tetragonal Hf2IrAl8 in P4/mmm, neutral O interstitial, vs. pure elements, 33 atoms/cell | N12 (remark: doubtful: it includes the strain energy of another functional's geometry) | defect formation energy -2.97 eV